Simulation summary

Calculations on the band of the Si-O stretch of O bonded to Hf and Si (mixed with the Hf-O stretch of O bonded to Hf and Si; one mode per cell) at the reacting site after the step Hf-O-H* + ZrCl4 → Hf-O-ZrCl3* + HCl (earlier: HfCl4 binds at O-H and loses Cl as HCl, then H2O replaces the grafted group's Cl with OH, releasing HCl (three times)) on α-cristobalite SiO₂(101) surface with 4.9 single silanol groups per nm² (1.6 nm² surface cell) with DFT (PBEsol) (remark: such values missed their lab check in r2SCAN+rVV10; the product may have lower forms) yield a harmonic wavenumber of 1013 cm-1.
With r2SCAN meta-GGA, we obtain for the H–C complex (Hᵢ–C(Si)) in 4H-SiC (4H polytype, charge 0, Cs symmetry, local vibrational mode: the 2nd highest of 5, a bend or wag of H across its bond to C) a harmonic wavenumber of 1023 cm-1, a harmonic wavenumber (¹³C in place of ¹²C at the defect's C) of 1023 cm-1 and a harmonic wavenumber (¹³C in place of ¹²C at a C 1.10 Å from the defect's H) of 1015 cm-1.
With r2SCAN+rVV10, we obtain for the band of the bend of CH bonded to two C and Hf (mixed with the C-C stretch of CH bonded to two C and Hf; the 2nd highest in wavenumber of 5 such; 2 modes per cell) at the reacting site after the step N-H* + HfCp(NMe2)3 → N-Hf(C5H5)(NMe2)2* + HNMe2 on β-Si₃N₄(0001) (NH₂: 6.0 nm⁻², NH: 6.0 nm⁻²) (1.5 nm² surface cell) (remark: such values missed their lab check in r2SCAN+rVV10; the product may have lower forms) a harmonic wavenumber (intensity-weighted mean) of 1079 cm-1.
With rev-vdW-DF2, we obtain for the band of the Si-H stretch of SiH bonded to three Si (2 modes per cell) at the reacting site before the step SiH2Cl2(g) → SiHCl2* + H* (at two bonded surface atoms (bare Si and bare Si)) on otherwise H-terminated Si(110) (1.3 nm² surface cell) a harmonic wavenumber (intensity-weighted mean) of 2061 cm-1.
With r2SCAN+rVV10, we obtain for the band of the symmetric Mo-O stretch of O bonded to Mo and Zr (mixed with the skeletal bend at Zr bonded to seven O; one mode per cell) at the reacting site after the step O-H* + MoO2Cl2 → O-MoO2Cl* + HCl on hydroxylated (1̄11) face of monoclinic-phase ZrO₂ with bridge-bonded OH at an areal density of 4.5 nm⁻² (1.3 nm² surface cell) (remark: such values missed their lab check in r2SCAN+rVV10; the product may have lower forms) a harmonic wavenumber of 876 cm-1 and a harmonic wavenumber with D in place of H of 876 cm-1.
With r2SCAN+rVV10, we obtain for the band of the skeletal bend at Al bonded to six O (mixed with the Hf-O stretch of O bonded to two Al and Hf; Al-O stretch of O bonded to two Al and Hf; one mode per cell) at the reacting site before the step O-H* + O-HfCl3* → (O)2HfCl2* + HCl (earlier: HfCl4 binds at O-H and loses Cl as HCl) on hydroxylated α-Al₂O₃(0001) with a bridging OH density of 15.3 nm⁻² (1.4 nm² surface cell) (remark: such values missed their lab check in r2SCAN+rVV10) a harmonic wavenumber of 759 cm-1.
Calculations on the band of the O-H stretch of hydrogen-bonded OH bonded to two Hf (the lower in wavenumber of 2 such; one mode per cell) at the reacting site before the step (O)2HfCl2* + H2O → (O)2HfCl(OH)* + HCl (earlier: HfCl4 binds at O-H and loses Cl as HCl, then the grafted group loses Cl as HCl to another O-H) on hydroxylated monoclinic HfO2(-111), with 2.3 terminal OH and 2.3 bridging OH per nm² (1.3 nm² cell) with r2SCAN+rVV10 (remark: such values missed their lab check in r2SCAN+rVV10) yield a harmonic wavenumber of 3220 cm-1 and a harmonic wavenumber with D in place of H of 2347 cm-1.
With ωB97X-D3(BJ), we obtain for gaseous InHF2⁻ (doublet, anion of: difluorohydridoindium) a harmonic wavenumber (mode 1 of 6 in ascending order) of 146 cm-1, a harmonic wavenumber (mode 2 of 6 in ascending order) of 438 cm-1, a harmonic wavenumber (mode 3 of 6 in ascending order) of 453 cm-1, a harmonic wavenumber (mode 4 of 6 in ascending order) of 460 cm-1, a harmonic wavenumber (mode 5 of 6 in ascending order) of 472 cm-1 and a harmonic wavenumber (mode 6 of 6 in ascending order) of 1524 cm-1.
Calculations on the H–Be complex (Hᵢ–Be(Ga)) in beta-Ga₂O₃ (space group C2/m, monoclinic) (charge 0, at a 4-fold site of Ga, Cs symmetry, local vibrational mode: the 2nd highest of 3, a bend or wag of H across its bond to O) with HSE06 at r2SCAN's lattice yield a harmonic wavenumber of 945 cm-1.
Calculations on the band of the bend of GeH bonded to three Ge (the lower in wavenumber of 2 such; one mode per cell) at the reacting site after the step O-H* + Hf(NMe2)4 → O-Hf(NMe2)3* + HNMe2 on (OH + H)/Ge(100)-(2×1) with one pair on every dimer and all pairs oriented alike along the row (1.3 nm² surface cell) with DFT (PBEsol) (remark: the product may have lower forms) yield a harmonic wavenumber of 506 cm-1.
Calculations on the band of the O-H stretch of weakly hydrogen-bonded OH bonded to three In (the lower in wavenumber of 2 such; one mode per cell) at the reacting site after the step O-H* + HfCl4 → O-HfCl3* + HCl on hydroxylated bixbyite In2O3(111), with 3.4 bridging OH per nm² (1.8 nm² cell) with rev-vdW-DF2 (remark: such values missed their lab check in r2SCAN+rVV10; noisy force constants; the product may have lower forms) yield a harmonic wavenumber of 3395 cm-1.